Computed values

According to r2SCAN+rVV10 on r2SCAN geometries, one impact of a neutral 42 eV Ar atom on graphite(0001) surface (incident along the normal, aimed at a point 0.1 Å from the highest C atom, on a line that passes 0.10 Å from C at the top and 1.36 Å from C at the top, slab at 0 K, at the moment of the greatest force on the projectile) (remark: not checked against measurements; one trajectory, not a mean) has a PE vs. resting slab + distant projectile of 20.06 eV. At the HISS level, H_i near the SiO<sub>2</sub>/Si(001) interface in model 2 (d = 0.1 Å into Si from interface 2, 2-fold Si coordination for q = +1, 1-fold for q = -1) (remark: one site in one model; includes a wider rearrangement of the stack; the same calculation in HSE06 missed its lab check) shows a defect level (+1/0) above E<sub>V</sub> of silicon of 1.09 eV. According to DFT-PBEsol, the band of the bend of NH bonded to two Si (the 3rd highest in wavenumber of 3 such; one mode per cell) at the reacting site after the step N-H* + SiMe3Cl → N-SiMe2Cl* + CH4 on (0001)-oriented β-Si<sub>3</sub>N<sub>4</sub> with 6.0 NH<sub>2</sub> and 6.0 NH surface species per nm² (1.5 nm² surface cell) (remark: such values missed their lab check in r2SCAN+rVV10; the product may have lower forms) has an ω<sub>harm</sub> of 950 cm⁻¹. According to optB86b-vdW, the AbbA BaC structure of the antiparallel (AP) bilayer with ZrSe<sub>2</sub> above GaSe (bottom-up stacking notation, uppercase anions, strained into a commensurate 1×1 cell) (remark: not checked against measurements) has a dipole potential step (upper vacuum relative to lower vacuum) of -38.9 mV, an interlayer shear mode of rigid layers of 11.0 cm⁻¹ and an out-of-plane rigid-layer mode frequency of 28.2 cm⁻¹.